formula	symmetry	theory	formation energy referenced to the P-43m phases of CdHg<sub>3</sub>Se<sub>4</sub> and CdHg<sub>3</sub>S<sub>4</sub> [meV atom⁻¹]
rhombohedral CdHg<sub>3</sub>SeS<sub>3</sub>	R3m	DFT-r2SCAN	4.239